Within r2SCAN-D4//ωB97X-D3(BJ), the gas-phase reaction in which the acetylacetonate complex Ir(acac)(CO)₂ oxidatively adds Si₂H₆ to afford Ir(SiH₃)₂(acac)(CO)₂ (acac: acetylacetonate) (remark: the same calculation in ωB97M-V missed its lab check on transition metals' reaction enthalpies) is found to have a reaction enthalpy ΔHr (298 K) of -60.1 kJ mol⁻¹. the gas-phase reaction Ti(vinyl)Cl3 → TiHCl3 + C2H2 was studied in r2SCAN-D4//PBE0-D3(BJ) (remark: not checked against measurements), where its ΔrH(298 K) equals 210.8 kJ mol⁻¹.